Computed values

| Compound | Space group | Case | Method | Result |
|---|---|---|---|---|
| Si1 Zn1 Zr2 | Amm2, No. 38 | - | r2SCAN | lattice parameter a 3.775 Å; b-axis lattice constant 3.847 Å; c-axis length 10.13 Å; volumetric mass density 6.227 g/cm^3; average nearest-neighbor distance 2.613 Å; closest atom–atom distance 2.441 Å |
| F1 I2 K1 Sn1 | P21/m, No. 11 | Te replacing I (5-fold site), on 1 of 12 sublattice sites | r2SCAN+D3(BJ) | lattice parameter a 8.294 Å; b-axis lattice constant 4.467 Å; c-axis length 9.137 Å; average distance from the impurity site to the 2 nearest atoms 2.908 Å; lattice volume change on a per-atom basis -0.311 % |
| Fe4 Ga1 Zn1 | C2/m, No. 12 | - | r2SCAN | lattice parameter a 8.693 Å; b-axis lattice constant 4.088 Å; c-axis length 5.044 Å; volumetric mass density 8.149 g/cm^3; average nearest-neighbor distance 2.480 Å; lattice parameter β (conventional cell) 125.4 deg |
| VSe | Cmcm | W substituting for V, 1 in 16 | r2SCAN | lattice parameter a 3.843 Å; b-axis lattice constant 6.362 Å; c-axis length 6.020 Å; average distance from the impurity site to the 6 nearest atoms 2.635 Å; lattice volume change on a per-atom basis -0.410 % |